DFT results

Fe4Ni (R-3m), at 4.5 GPa by PBE (remark: doubtful) => net moment 1.30 μB per atom [experiment: Fe0.8Ni0.2 (alloy) at ambient pressure: saturation moment per atom = 2.22 μB]
B1 iron(II) oxide, +2.4% biaxial strain in the (111) plane, other dimensions held by LDA => net moment 2.00 μB per atom
AgVOSe (Pmm2) by LDA => net moment 0.42 μB per atom
tetragonal Mn2O10SbSr5 (No. 139) by PBE+U => net moment 0.39 μB per atom
tetragonal Cd2CrO4 (No. 139) by r2SCAN => net moment 0.29 μB per atom
cubic manganese aluminum (No. 221) by LDA => net moment 0.88 μB per atom
hexagonal F6Ni4O (No. 186) by PBE+U => net moment 0.00 μB per atom
orthorhombic Fe2IrNi2Pt3 (No. 47) by PBEsol => net moment 1.18 μB per atom
orthorhombic CoNiPtRu (No. 47) by PBE => net moment 0.69 μB per atom
Mg2LaNi9 (R-3m), -0.5% biaxial strain in the (0001) plane by PBEsol (remark: doubtful) => net moment 0.15 μB per atom
trigonal ReS3SeSn (No. 156) by vdW-DF => net moment 0.15 μB per atom
monoclinic Ag2F14MnSn2 (No. 12) by r2SCAN => net moment 0.25 μB per atom
monoclinic CdMn5Se6 (No. 12), on the lattice of CdMn5Te6 by LDA => net moment 1.78 μB per atom
MnPO3 (C2/m) by PBE => net moment 1.00 μB per atom
trigonal Cu2NiPt (No. 156) by PBE => net moment 0.13 μB per atom
rhombohedral barium manganite (No. 160), +4.5% biaxial strain in the (0001) plane by mBJ => net moment 0.20 μB per atom